Task: estimate the PBE0-D3(BJ)/SMD//B3LYP-D4 result for the reaction of the HF2⁻ anion with MoO2(OH)–OMoO2OH (model compound for MoO3) that cleaves the Mo–O linkage in water (4 additional explicit H₂O, etchant at 1 mol L⁻¹, path starting with binding of the new group at the metal center) (remark: this method missed its lab check; includes the metal's uptake of water; the metal may hold too few waters; forms with a further bridge, which can be much lower, were left out).
Answer: ΔG of INT3 vs. separated reactants (bond intact, new ligand other than H2O on the metal, 25 °C) -26.6 kJ/mol, TS4 Gibbs energy ΔG referenced to the separate reactants at 25 °C (Mo–O bond rupture) -12.8 kJ/mol and G(product complex) − G(separated reactants) at 25 °C -35.3 kJ/mol

Task: estimate the DFT (r2SCAN) result for a Ga atom (bonded to 5 O; 2.90 Å from the defect) at interstitial H (charge -1; as a hydroxyl; nearest metals Zn at 2.3 Å, In at 2.5 Å, Zn at 2.6 Å, In at 2.8 Å and In at 2.8 Å) in amorphous In-Ga-Zn oxide (In:Ga:Zn = 2:1:3) (remark: not checked against measurements; a learned potential made the glass; it may ionize in a larger cell; metals trap two of the electrons, and in HSE06 such forms are almost never as stable as charge +1; without the cell's charged background, about 0.2 eV higher per unit of positive charge; with the core hole its sign may differ).
Answer: ΔEB(Ga 1s, initial state) with respect to the pristine-film Ga average 0.16 eV and initial-state chemical shift of the Ga 1s XPS binding energy from the same atom's defect-free value 0.09 eV